At the transition-state theory with Eckart tunneling on PBE0-D3(BJ)//ωB97X-D3(BJ) level, the gas-phase reaction Ru(C2H5)Cp(CO) + SiF(OH)(OSiH3)2 → RuH(OSiF(OSiH3)2)(C2H5)Cp(CO) (second reactant: a molecular model of a silanol beside a fluoride; surface modeled: silica) (remark: not checked against measurements) shows a log10 k at 100 °C (high-pressure limit, k in cm³ molecule⁻¹ s⁻¹) of -26.0, a log10 k at 200 °C (high-pressure limit, k in cm³ molecule⁻¹ s⁻¹) of -24.2, a log10 k at 300 °C (high-pressure limit, k in cm³ molecule⁻¹ s⁻¹) of -23.0 and a log10 k at 400 °C (high-pressure limit, k in cm³ molecule⁻¹ s⁻¹) of -22.1.